At the DFT (r2SCAN) level, WZrSi (Pnma) shows a cell volume per atom of 16.8 A^3/atom.
At the r2SCAN+rVV10 level, the (010) face of TiSe₅ (Cmcm) shows a specific surface energy of 0.14 J m⁻².